{"formula": "P63/mmc Ta2GaC(0001) on R-3m CuInO2(11-20)", "xc": "r2SCAN+rVV10", "remark": "this method failed a lab check: work of separation", "work of separation (WoS) [J/m2]": 3.48}
{"formula": "amorphous Al2O3 with an Al3Ca overlayer", "xc": "r2SCAN with HSE06 band edges", "remark": "a learned potential made the glass; doubtful", "barrier height Φ_Bp [eV]": 4.973}
{"formula": "tetragonal TiAl(001) grown on tetragonal Cu2HgSiTe4(001)", "xc": "r2SCAN+rVV10", "minimum interfacial distance [Å]": 2.51, "interface dipole potential step ΔV [eV]": 0.30}
{"formula": "largely disordered Ti3Sr on amorphous Al2O3 with 4.5 O/nm² between them", "xc": "DFT-r2SCAN", "remark": "a learned potential made the glass", "workfunction of the detached gate metal [eV]": 2.846}